DFT results

[r2SCAN+U] NaCo2F5 (Cmcm): DOS effective mass m_d* of the conduction band = 25 m₀, effective conduction band density of states (300 K) = 3.1e+21 per cm³, E(next same-spin CB) − E(lowest CB) = 0.00 eV, m_dh* = 44 m₀, effective valence band density of states (300 K) = 7.2e+21 per cm³, VB1–VB2 splitting in the spin channel of the VBM = 0.00 eV
[r2SCAN+rVV10] PbCs4O3 (#4): DOS effective mass m_d* of the conduction band = 4.3 m₀, effective conduction band density of states (300 K) = 2.2e+20 per cm³, E_CB2 − E_CB1 = 0.13 eV, hole effective mass = 14 m₀, m_dh* = 12 m₀, effective valence band density of states (300 K) = 1e+21 per cm³